CdSn2SeTe2 (010) (P21/m) (4.4 Å slab) was studied in MACE-MPA-0 (machine-learned potential), where its surface energy equals 0.08 J/m2.

Within TPSS, Hf2N2O (101) (I4/mmm) (3.7 Å slab) is found to have an electron affinity of 1.96 eV.

The (111) surface of Te (tellurium) (Pm-3m) (10.9 Å slab) was studied in r2SCAN (remark: doubtful), where its density of states within about 0.2 eV of the Fermi level equals 0.113 states/eV per atom.

Within PBEsol, Va_Nb^{0} in NbSiC2 (P63mc) (32-atom cell, chemical potentials of the pure elements) (remark: doubtful: it includes the strain energy of another functional's geometry) is found to have a defect formation energy of 3.78 eV.